Calculated properties

r2SCAN gives GeTiY [P4/nmm, no. 129] a net moment of 0.2 μB/atom.